DFT results

formula, space group, method, plasma energy of the free electrons [eV]
rhombohedral Hf2TiN2Cl2, R3m, "r2SCAN+rVV10, from the optical spectrum", 2.38
tetragonal Li3Cu6Cl5, P4/mmm, "r2SCAN, from the optical spectrum", 2.64